{"formula": "Ga6AlAsSb6", "sg": "Imm2", "case": "Ge atom occupying a Sb lattice site (site 3 of 3), 1 in 12", "xc": "DFT-LDA", "remark": "doubtful: it includes the strain energy of another functional's geometry", "substitution energy E_sub [eV]": 0.55}